DFT results

1. ZnSbAs₂ (Cm): r²SCAN lowest optical phonon at the zone centre (negative if imaginary) 61.01 cm⁻¹